Crystal & Space group & System & Method & Remark & Result \\
\hline
SrNiRuSiGe & P-4m2 & 2 + 2 superlattice & SevenNet-0 (machine-learned potential) & - & bulk modulus 69 GPa \\
Y2PdAg & Fm-3m & - & DFT (r2SCAN) & - & formation energy -0.62 eV per atom \\
orthorhombic Mo$_2$Pd$_3$Au$_3$ & Pmmn & 2/2 superlattice & EAM (force field) & - & shear modulus (Hill average) 30.98 GPa; Young's modulus (Hill average) 87.11 GPa; Poisson's ratio (Hill average) 0.406; longitudinal speed of sound in a polycrystal 3.745 km/s; transverse speed of sound in a polycrystal 1.491 km/s; elastic Debye temperature 197.9 K \\
trigonal ZrNbC & P3m1 & 1/1 superlattice & rSCAN & - & volume 15.4 Å³ per atom \\
orthorhombic ordered Sc$_{0.5}$In$_{0.5}$N & Cmmm & 1/1 superlattice & DFT (r2SCAN) & - & volume 15.7 Å³ per atom \\
K2ScInO4 & P-6m2 & 2 + 2 superlattice & DFT (LDA) & - & mean electron effective mass 0.48 electron masses \\
trigonal ordered Ba$_{0.5}$Sr$_{0.5}$At$_2$ & P$\bar{3}$m1 & 1/1 superlattice & HSE06+D3 & - & calculated band gap 3.80 eV \\
TaMoIr4Co2 & Pm & 1 + 1 superlattice & DFT (r2SCAN) & - & calculated band gap 0.00 eV \\
orthorhombic Sr$_2$LiCuP$_2$ & Pmm2 & 2/2 superlattice & DFT (r2SCAN) & - & bulk modulus 56 GPa \\
cubic Cr$_4$CoRh & F$\bar{4}$3m & 1/1 superlattice & LDA+SOC & - & density of states within about 0.4 eV of the Fermi level 1.019 states/eV per atom \\
rhombohedral ordered RuSi$_{0.5}$Ge$_{0.5}$ & R$\bar{3}$m & 2/2 superlattice & DFT-PBEsol & - & density of states within about 0.4 eV of the Fermi level 0.198 states/eV per atom \\
monoclinic SrAgBiSe$_3$ & P2$_1$/m & - & rev-vdW-DF2 & - & calculated band gap 0.75 eV \\
Te2As2S & - & sheet, two layers, parallel, Te over Te & sX-LDA & - & electron affinity 4.23 eV \\
Ti2HfTaC2N2 & C2/m & 2 + 2 superlattice & DFT (r2SCAN) & - & density 9.874 g/cm³; mean distance to the nearest neighbour 2.171 Å; lattice constant a 10.30 Å; lattice constant b 3.115 Å; lattice constant c 10.80 Å; β of the conventional cell 100.1 ° \\
monoclinic Ag$_2$SnAsP & P2/m & 1/1 superlattice & DFT (r2SCAN) & doubtful: the k-mesh, or the interpolation on it, may be too coarse & density of states within about 0.4 eV of the Fermi level 0.367 states/eV per atom \\
MnFeCo & Cmme & 2 + 2 superlattice & DFT-PBEsol & - & mean distance from Co to its 8 nearest neighbours 2.412 Å \\